DFT results

[DFT-r2SCAN] matlockite-type lead bromofluoride: mean phonon frequency (Pb) = 63 cm-1, mean phonon frequency (Br) = 90 cm-1, mean phonon frequency (F) = 203 cm-1